{"formula": "Tc3CoRu9", "sg": "Pm", "case": "(10-2) surface", "xc": "r2SCAN", "surface energy [J/m²]": 2.73}